Crystal  Space group  Case  Method  Remark  Formation energy E_f [eV]
Hf4TiC5  R-3m  neutral Ti vacancy, 40-atom cell, from the pure elements  r2SCAN  -  9.58
alpha-TiCl3  R-3  neutral Ti vacancy, 32-atom cell, Ti-rich  PBE+D3(BJ)  -  2.66
LiAsSe2  C2/m  neutral Se-on-As antisite, 32-atom cell, from the pure elements  PBEsol  -  0.66
orthorhombic ordered Sn0.5Ge0.25Si0.25O2  Cmm2, orthorhombic  Vac_Sn^{×} center (site 1 of 2), 24-atom supercell, elemental reference states  PBEsol  -  10.64
orthorhombic Ti3MoSi8  Imm2, orthorhombic  Mo_Ti^{×} center (site 2 of 2), 36-atom supercell, elemental reference states  PBE  -  1.36
hexagonal ordered Ge1.5Si1.5N4  P-6, hexagonal  Vac_Ge^{×} center, 28-atom supercell, elemental reference states  PBEsol  -  9.47
tetragonal Ca2AsH  P4/mmm, tetragonal  Vac_H^{×} center, 32-atom supercell, elemental reference states  PBE  doubtful: it includes the strain energy of another functional's geometry  1.29
monoclinic GeSi5  Cm, monoclinic  O_i^{×} center, 36-atom simulation cell, Ge-rich chemical potentials  r2SCAN  doubtful  -3.32
rhombohedral ordered Zn0.5Cd0.5Te  R3m, rhombohedral  Vac_Te^{×} center (next to 3 Cd and 1 Zn), 28-atom supercell, elemental reference states  PET-OMat-S (machine-learned potential)  -  2.06
alpha-quartz SiO2  P3121  neutral Li interstitial, 27-atom cell, Si-rich  PBE  -  1.39
tetragonal Ba2ZrSnO6  I4/m, tetragonal  Zr_Ba^{×} center, 30-atom supercell, elemental reference states  PBE  doubtful: it includes the strain energy of another functional's geometry  1.71
triclinic In5AlPAs5  P1, triclinic  P_In^{×} center (site 3 of 5), 24-atom supercell, elemental reference states  PBEsol+D3  doubtful: it includes the strain energy of another functional's geometry  2.00
rhombohedral ordered Ge0.2Si0.8  R3m, rhombohedral  Vac_Si^{×} center (site 5 of 8), 30-atom simulation cell, Si-rich chemical potentials  PBE  doubtful: it includes the strain energy of another functional's geometry  3.36
orthorhombic ordered Mg0.75Cd0.25F2  Pmmm, orthorhombic  Vac_F^{×} center (site 2 of 4), 36-atom supercell, elemental reference states  PBEsol  -  6.06
ZrHfO4  P-4m2  neutral Hf interstitial, 24-atom cell, from the pure elements  PBEsol  doubtful  3.57
trigonal Sr3Nb2TiO9  P-3m1, trigonal  Vac_Nb^{×} center, 30-atom supercell, elemental reference states  PBEsol  -  6.25
trigonal ordered Hf0.5Zr0.5N  P-3m1, trigonal  Vac_Hf^{×} center (site 1 of 2), 36-atom supercell, elemental reference states  MACE-MPA-0 (machine-learned potential)  -  2.31
trigonal Mg3H4Se5  P-3m1, trigonal  Cu_i^{×} center, 36-atom supercell, elemental reference states  PBE+D3(BJ)  -  1.98
orthorhombic RuPt2  Immm, orthorhombic  Vac_Pt^{×} center, 27-atom simulation cell, Pt-rich chemical potentials  WC  doubtful: it includes the strain energy of another functional's geometry  2.11
triclinic ordered Sn0.25Si0.5Ge0.25O2  P1, triclinic  Vac_O^{×} center (site 6 of 8), 24-atom supercell, elemental reference states  r2SCAN  -  4.19
monoclinic ordered InP0.4As0.6  Cm, monoclinic  In_As^{×} center (site 3 of 3), 30-atom supercell, elemental reference states  PBEsol  doubtful  2.06
tetragonal Ba3Mo2O7  I4/mmm, tetragonal  Vac_Ba^{×} center (9-fold site), 24-atom supercell, elemental reference states  PBEsol  -  2.91
rock-salt TiN  Fm-3m, cubic  C_i^{×} center, 32-atom simulation cell, Ti-rich chemical potentials  PBE  doubtful: it includes the strain energy of another functional's geometry  6.25
triclinic Ge11Si  P1, triclinic  Vac_Ge^{×} center (site 2 of 11), 24-atom simulation cell, Si-rich chemical potentials  PET-OMat-S (machine-learned potential)  -  2.38
alpha-MgSO4  -  Vac_S^{×} center, 36-atom supercell, elemental reference states  MACE-MPA-0 (machine-learned potential)  -  9.13
gamma-Ge3N4  -  Vac_Ge^{×} center (4-fold site), 28-atom simulation cell, N-rich chemical potentials  r2SCAN  doubtful: it includes the strain energy of another functional's geometry  8.31
tetragonal LuNaSSe  I4_1md, tetragonal  Vac_S^{×} center, 32-atom supercell, elemental reference states  r2SCAN  -  5.11
triclinic BiSbSeTe2  P1, triclinic  Vac_Te^{×} center (next to 3 Bi and 3 Sb), 30-atom supercell, elemental reference states  r2SCAN  doubtful: it includes the strain energy of another functional's geometry  1.33
trigonal ordered HfS0.5Se0.75Te0.75  P3m1, trigonal  Vac_Se^{×} center (site 2 of 3), 36-atom supercell, elemental reference states  optB88-vdW  doubtful: it includes the strain energy of another functional's geometry  3.80
tetragonal ordered Sn0.25Si0.25Ge0.5  I-42d, tetragonal  Vac_Si^{×} center, biaxially strained by -3% in the (001) plane, supercell of 32 atoms, pure-element chemical potentials  revPBE+D3(BJ)  doubtful: it includes the strain energy of another functional's geometry  1.67
Mn2Co21B6  Fm-3m  neutral Mn interstitial, 29-atom cell, from the pure elements  MACE-MPA-0 (machine-learned potential)  -  0.74
tetragonal WReO6  P4/mmm, tetragonal  Vac_O^{×} center (next to 1 Re and 1 W), 32-atom supercell, elemental reference states  PBE  doubtful: it includes the strain energy of another functional's geometry  3.98